{"compound": "cubic Y2O3", "space_group": "Ia-3", "system": "As on Y's site, on the 8a site with 6 O neighbours at a mean 2.28 Å", "method": "DFT-HSE06", "highest stable defect charge state [e]": 2, "minimum stable charge state [e]": -2}
{"compound": "gas-phase reaction SnMe3(OiPr) → SnMe3(OH) + propene", "method": "ωB97M(2)//PBE0-D3(BJ)", "remark": "not checked against measurements", "enthalpy of reaction at 298 K [kJ/mol]": 62.3}
{"compound": "surface reaction MoO2Cl_ads → MoO2_ads + Cl_ads on single-crystal Mo(111)", "method": "optB88-vdW//rev-vdW-DF2", "remark": "this method puts whole depositions too far uphill", "reaction energy for separately adsorbed reactants and products [eV]": -0.07}
{"compound": "AlTa2C", "space_group": "P63/mmc", "system": "W atom occupying an Al lattice site", "method": "RPBE on r2SCAN geometries", "remark": "not checked against measurements", "W impurity formation energy, referenced to bulk W and bulk Al [eV]": 1.37}
{"compound": "bare Ru(0001)", "system": "tetrakis(ethylmethylamido)hafnium adsorbed on a full inhibitor layer of bis(dimethylamino)dimethylsilane (bound by SiMe2(NMe2)2 → SiC6H17N2* + ½ H2; 1.9 per nm²), 1.57 nm² cell, gas at 10 Pa", "method": "transition-state theory on r2SCAN+rVV10", "remark": "not checked against measurements; with estimated vibrations", "log₁₀ of the equilibrium fractional surface coverage of the undissociated molecule at 250 °C, reactions excluded": -9.5}
{"compound": "gas-phase dissociation TaMeCl4⁺ → TaCl4⁺ + CH3", "method": "ωB97M-V//ωB97X-D3(BJ)", "remark": "not checked against measurements", "E_diss at 0 K [eV]": 0.41}
{"compound": "SrTiO3", "space_group": "Pm-3m", "system": "cubic perovskite structure, in shear on (110) along [1-10], other stresses relaxed", "method": "DFT-r2SCAN", "remark": "in r2SCAN the structure is unstable, or nearly so, even before it's strained", "strain normal to the shear plane at 21% shear strain [%]": 4.3, "strain normal to the shear plane at 24.5% shear strain [%]": 5.7, "strain normal to the shear plane at 28% shear strain [%]": 7.3, "strain normal to the shear plane at 31.5% shear strain [%]": 8.9, "strain normal to the shear plane at 35% shear strain [%]": 10.7, "strain normal to the shear plane at 38.5% shear strain [%]": 12.4}
{"compound": "IrAl3", "space_group": "P63/mmc", "method": "r2SCAN + SOC + Boltzmann transport", "remark": "the same calculation in r2SCAN missed its lab check; the lattice has imaginary phonons at 295 K in one or more functionals", "phonon-limited electrical resistivity along a at 673 K [μΩ cm]": 64.2, "phonon-limited electrical resistivity along c at 673 K [μΩ cm]": 77.3, "orientationally averaged phonon-limited resistivity at 673 K [μΩ cm]": 68.0}
{"compound": "product complex for the gas-phase silylation reaction Rh(CH2CHCH2)3 + Si2H6 → Rh(CH2CHCH2)2(SiH3) + SiH3CH2CHCH2", "system": "singlet", "method": "r2SCAN-D4//ωB97X-D3(BJ)", "remark": "not checked against measurements", "enthalpy change from the free reactants at 298 K [kJ/mol]": -59.8}
{"compound": "surface-bound CH2NH on aluminum-terminated Al3Ti(110)", "method": "rev-vdW-DF2", "remark": "this method missed its lab check on binding energies", "ΔG_ads (harmonic approximation, 200 °C, 10 Pa) [eV]": -0.24, "ΔG_ads (harmonic approximation, 300 °C, 10 Pa) [eV]": 0.03, "ΔG_ads (harmonic approximation, 400 °C, 10 Pa) [eV]": 0.30}
{"compound": "Nb", "space_group": "Im-3m", "system": "isolated [111] nanowire with a diameter of 1.24 nm, made, 19 atoms per repeat", "method": "PBEsol on rescaled r2SCAN geometries", "remark": "functionals differ widely on its moments", "DOS at EF [states/(eV atom)]": 1.25}
{"compound": "L12 SnPt3", "system": "r2SCAN structure", "method": "r2SCAN + SOC + Boltzmann transport with a constant mean free path", "remark": "not checked against measurements; the lattice has imaginary phonons at 295 K in one or more functionals", "[ρ(B) − ρ(0)]/ρ(0) (orbital, B ⊥ J, mean of three axes, Bλ = 100 T nm) [%]": 1.5, "[ρ(B) − ρ(0)]/ρ(0) (orbital, B ⊥ J, mean of three axes, Bλ = 1000 T nm) [%]": 70, "longitudinal orbital magnetoresistance Δρ/ρ at Bℓ = 100 T nm, averaged over three axes [%]": 0.45, "longitudinal orbital magnetoresistance Δρ/ρ at Bℓ = 1000 T nm, averaged over three axes [%]": 9.0}